First-principles data

## ordered KSn₀.₂₅Si₁.₇₅As₃ (space group C2/c, No. 15)
DFT-r2SCAN results
enthalpy of formation: -0.35 eV per atom

## Al4 As3 Cu1 Te2 (space group I4̄m2, No. 119)
DFT-r2SCAN results
magnetization M: 0.00 μB per atom